Simulation summary

At the r2SCAN+rVV10 level, the reaction Ta(NMe2)5 → C10H29N5Ta* + H* (by C-H scission; Ta(NMe2)5 = pentakis(dimethylamido)tantalum) at a full inhibitor layer of (dimethylamino)trimethylsilane (bound by SiMe3(NMe2) → SiC5H14N* + ½ H2; 1.9 per nm²) on bare Ru(0001) surface (surface cell area 1.57 nm²) (remark: an unconfirmed saddle; the inhibitors move aside, over an unknown barrier) shows a Bader partial charge on the reacting Ru atom in the transition-state structure of 0.05 e, a Bader partial charge on the reacting C atom in the transition-state structure of 0.35 e and a Bader partial charge on the reacting H atom in the transition-state structure of -0.15 e.